| Formula | Space group | Functional | ΔEf [eV atom⁻¹] |
|---|---|---|---|
| LiSbSe₂ | Cm | PET-OMAD-S+D3(BJ) (machine-learned potential) | -0.63 |